Q: What does PET-OMat-S (machine-learned potential) give for Au4PbSnP4 (Amm2, no. 38)?
A: The volume per atom is 21 Å3/atom.

Task: estimate the GGA-PBEsol result for Au4In7Sb (Amm2) (-3% uniaxial strain along [010]).
Answer: volume per atom 23 Å3/atom

Q: What does GFN1-xTB (tight binding) give for Al3Ga2P3As2 (R3m)?
A: The volume per atom is 22 Å3/atom.

Q: What does CHGNet 0.3.0 (machine-learned potential) give for PdNiGeSi (Pmn2_1, no. 31) (+0.8% biaxial strain in the (001) plane)?
A: The volume per atom is 14 Å3/atom.